DFT results

compound	symmetry	method	remark	formation energy [eV/atom]
trigonal InTe₂	P3̄m1	PET-OMAD-S (machine-learned potential)	doubtful: it includes the strain energy of another functional's geometry	-0.14